Simulation summary

| Compound | Space group | Functional | Heat of formation [eV/atom] |
|---|---|---|---|
| Ta₄Co₈AlAg₃ | I4/mmm, tetragonal | PET-OMat-S (machine-learned potential) | -0.02 |